## Cu2InGaO4 (space group P-3m1)
r2SCAN meta-GGA results
energy above hull: 66 meV/atom
cohesive energy: 4.41 eV/atom
density: 6.36 g/cm³

## Ba3 F12 Sc2 (space group P4/mbm, no. 127)
r2SCAN meta-GGA results
energy above hull: 0.0 meV/atom
cohesive energy: 5.73 eV/atom
density: 4.83 g/cm³

## boron sulfide (B2S3) (space group P2_1/c, no. 14)
r2SCAN+rVV10 results
energy above hull: 0.0 meV/atom
cohesive energy: 4.85 eV/atom
density: 1.99 g/cm³
experiment: density = 1.95 g/cm³ (monoclinic, directly measured density); B2S3 (phase not stated): cohesive energy = 4.4 eV per atom (heats of formation)

## α-iron oxyhydroxide
r2SCAN+U results
energy above hull: 0.0 meV/atom
density: 4.23 g/cm³
experiment: density = 4.4 g/cm³ (goethite)